[GGA-PBE] rhombohedral ordered LiCd₀.₅Zn₀.₅P [R3m, #160]: lattice parameter a = 4.202 Å, cell parameter along the c axis = 20.64 Å, ρ = 4.002 g/cm^3, mean nearest-neighbour distance = 2.519 Å, shortest bond length from Li to its first coordination sphere = 2.491 Å, distance from Li to its farthest first-shell neighbor = 2.994 Å
[PET-MAD-S 1.6 (machine-learned potential)] orthorhombic ordered Ta₀.₇₅Nb₀.₂₅C [Pmmm, #47]: heat of formation = -0.7 eV per atom
[LDA] cubic intermetallic CaHg₅ [F4̄3m, #216]: calculated VBM–CBM gap = 0.0 eV [measured: CaHg5 (phase not stated): band gap 0 eV (a metal, no gap)]
[GGA-PBE] orthorhombic TiZr₂NbSi₈ (titanium zirconium niobium silicide) [Pmm2, #25]: atomic volume = 16 Å^3/atom
[rigid-ion Morse (force field)] rhombohedral ScAl₃O₆ (scandium aluminum oxide) [R3, #146] (remark: without LO-TO splitting): highest optical phonon frequency at Γ = 878 cm⁻¹
[GGA-PBEsol] monoclinic intermetallic BaYbMg₄Bi₄ [C2/m, #12]: Ba-site bond length averaged over the 6 nearest neighbours = 3.437 Å
[LDA] spinel cadmium aluminate, [001] axis strained by +1.6%, remaining dimensions unchanged (remark: doubtful): reciprocal of the direction-averaged inverse hole effective mass = 0.964 m_0
[GGA-PBEsol] orthorhombic Al₂B₂N₃Sb [Amm2, #38], at a pressure of 2 GPa: atomic volume = 14 Å^3/atom
[MEAM (force field)] orthorhombic intermetallic Co₅Cu₃ [Fmm2, #42], -1% (010) biaxial strain: energy relative to the unstrained structure = 2.316 meV atom⁻¹, average in-plane stress (tensile positive) = -3.294 GPa
[SevenNet-l3i5 (machine-learned potential)] cubic Pr₃ZnC (praseodymium zinc carbide) [Pm3̄m, #221]: heat of formation = -0.1 eV per atom
[GGA-PBEsol] Ge3Si3N8 [P-6], -1% biaxial strain in the (0001) plane: energy relative to the unstrained structure = 3.408 meV atom⁻¹, average in-plane stress (tensile positive) = -4.725 GPa
[GGA-PBE] AlCl3 [C2/m]: calculated min. direct gap = 5.205 eV